Ga vacancy with added 2 H near the interface of SiO2 on the polar faces of GaN, d = 3.3 Å into GaN, interface 1: Ga-polar GaN(0001)/SiO2 | DFT (r2SCAN) (remark: one site in one model; not checked against measurements) | binding energy (positive if bound) relative to 2 separate atoms of interstitial H 4.8 Å into the GaN (Fermi level at mid-gap of GaN) 7.03 eV | binding energy (positive if bound) relative to 2 separate atoms of interstitial H 4.8 Å into the GaN (Fermi level at the CBM of GaN) 6.96 eV